First-principles data

Calculations on the Pt$_{\mathrm{Au}}$ defect in Ti$_3$Ni$_2$Au$_3$ (P$\bar{6}$2m) (1 out of 9) with MACE-MPA-0 (machine-learned potential) yield a ΔE$_{sub}$ of -0.86 eV.
Calculations on HfTiNiSi$_3$ (Amm2) with PBEsol+SOC yield a D(E) averaged from about 0.2 eV below to about 0.2 eV above E$_F$ of 0.722 states/eV per atom.
Calculations on the (11-20) surface of Al4P2AsSb (P3m1) (8.0 Å film) with HSE06 hybrid DFT yield a theoretical min. direct gap of 1.883 eV.
Calculations on the W$_{\mathrm{Nb}}$ defect in CaNb$_2$Ru$_3$ (P4/mmm) (1 out of 8) with HISS yield a D(E) averaged from about 0.4 eV below to about 0.4 eV above E$_F$ of 0.554 states/eV per atom.
With BEEF-vdW, we obtain for the (100) surface plane of Cu$_2$Zn$_3$ (Fdd2) (t$_{film}$ = 8.7 Å) (remark: doubtful: it includes the strain energy of another functional's geometry) a surface energy of 0.77 J/m^2.
Calculations on Fe$_5$Ge$_3$ (Im$\bar{3}$m) with MACE-MPA-0 (machine-learned potential) yield a ν (Hill average) of 0.308, an isotropic aggregate V$_P$ of 5.234 km s⁻¹, a transverse acoustic velocity v$_T$ in polycrystalline form of 2.757 km s⁻¹ and a Debye characteristic temperature from elastic data of 400.2 K.
Calculations on ordered Ba$_3$Hf$_{0.5}$Zr$_{1.5}$O$_7$ (Amm2) with r2SCAN meta-GGA yield an average distance from Zr to its 6 nearest neighbors of 2.104 Å.
Calculations on Ga$_5$AlP$_4$As$_2$ (Cm) with PET-OMat-S (machine-learned potential) yield a Debye characteristic temperature from elastic data of 389.1 K.
Calculations on the Mo$_{\mathrm{Nb}}$ defect (16-fold site) in Nb (P6$_3$/mmc) (1 out of 36) with HSE06 hybrid DFT yield a ΔE$_{sub}$ of 0.87 eV.
With HISS, we obtain for the (110) surface plane of WMn$_2$Si (Fm$\bar{3}$m) (t$_{film}$ = 10.1 Å) a net spin moment of 0.54 Bohr magnetons per atom.
Calculations on AlTeBr (P$\bar{1}$) with rev-vdW-DF2 yield a V/N of 32.3 Å³ per atom.
With r²SCAN+SOC, we obtain for the (100) surface plane of PtCu$_2$Al (I$\bar{4}$m2) (t$_{film}$ = 7.5 Å) a D(E) averaged from about 0.2 eV below to about 0.2 eV above E$_F$ of 0.362 states/eV per atom.
With DFT (PBEsol), we obtain for TaIrGe (F$\bar{4}$3m) a hole eff. mass (directional harmonic avg.) of 0.650 m0, a Hill-averaged shear modulus G$_H$ of 81.52 GPa, a VRH-averaged elastic modulus E of 217.2 GPa, a C$_{11}$ of 294.7 GPa and a C$_{12}$ of 176.6 GPa.
With DFT (PBEsol), we obtain for a film with its surfaces parallel to the (110) planes of PtAu$_3$ (roughly 8 Å in thickness, a {100} face of the cubic parent, outermost gold substituted with copper) a workfunction of 4.79 eV.
With TASK, we obtain for CuAu-type NbIr a D(E) averaged from about 0.4 eV below to about 0.4 eV above E$_F$ of 0.772 states/eV per atom.
Calculations on the Zn$_{\mathrm{Cu}}^{0}$ defect (13-fold site) in TaCu$_3$Zn$_2$ (P4/mmm) (periodic cell with 24 atoms) with r²SCAN+SOC yield a D(E) averaged from about 0.4 eV below to about 0.4 eV above E$_F$ of 0.367 states/eV per atom.
Calculations on the Zn$_{\mathrm{Pb}}$ defect in pyrite-type PbO$_2$ (1 out of 8) with r2SCAN meta-GGA yield a M$_{tot}$ per cell of 2.031 μ_B and a largest atomic spin magnetic moment of 0.266 μ_B.
Calculations on the (001) surface plane of Ba$_2$PN$_3$ (P$\bar{1}$) (t$_{film}$ = 6.3 Å) with HSE06 hybrid DFT yield a mean distance to the closest neighbouring atom of 1.957 Å, a slab thickness d between the centres of the outermost atoms of 5.474 Å and a smallest interatomic separation of 1.615 Å.
Calculations on the Sb$_{\mathrm{As}}$ defect (site 4 of 4) in InGa$_6$As$_7$ (Imm2) (1 out of 14) with HSEsol+SOC yield a theoretical maximum gap around the Fermi energy of 0.802 eV and a theoretical gap between the highest occupied and lowest unoccupied levels of 0.802 eV.
Calculations on the V$_{\mathrm{Au}}^{0}$ defect (site 3 of 4) in Ba$_2$Au$_5$Ge$_3$ (P$\bar{4}$m2) (30-atom cell, chemical potentials of the pure elements) with DFT (PBEsol) yield an E$_{form}$ of 1.11 eV.
With SevenNet-l3i5 (machine-learned potential), we obtain for the (101) surface plane of MnFeAl$_4$ (P4/mmm) (t$_{film}$ = 5.6 Å) a surface energy of 1.72 J/m^2.
Calculations on the Mo$_{\mathrm{Ta}}$ defect (site 2 of 2) in Ti$_3$Ta$_2$NbRu$_6$ (P4mm) (1 out of 4) with TM (remark: doubtful: it includes the strain energy of another functional's geometry) yield a ΔE$_{sub}$ of 1.25 eV.
With DFT (PBEsol), we obtain for the In$_{\mathrm{Ag}}^{0}$ defect in Au$_2$AgIn$_2$Sn (P$\bar{4}$m2) (24-atom cell, chemical potentials of the pure elements) (remark: doubtful) an E$_{form}$ of -0.85 eV.
With r2SCAN meta-GGA, we obtain for the (100) surface plane of LaRhGeO (P4/nmm) (t$_{film}$ = 4.1 Å) (remark: doubtful: the k-mesh, or the interpolation on it, may be too coarse) a D(E) averaged from about 0.2 eV below to about 0.2 eV above E$_F$ of 0.092 states/eV per atom.